crystal; system; functional; remark; electric displacement field in the film's middle [μC/cm²]
short-circuited Ag(111)/wurtzite ZnO(0001)/Ag(111) capacitor; monodomain ferroelectric 8 cation layers thick, fcc Ag constrained to its in-plane lattice, abrupt interfaces; r2SCAN+rVV10; "not checked against measurements; sensitive to the k-mesh; a band edge is near the Fermi level in r2SCAN+rVV10, so carriers may spill into the film"; 83.4
a shorted capacitor of wurtzite Ga0.67Sc0.33N (0001) between Ti-ended TiC(111) electrodes; 8 cation planes thick, ordered alloy with zigzag chains of the rarer cation, rock-salt TiC strained to fit the film, single domain; r2SCAN+rVV10; "not checked against measurements; the electrode is strained by up to 6.3%; an interface reacted; rough, as the potential in the film isn't linear"; 112.6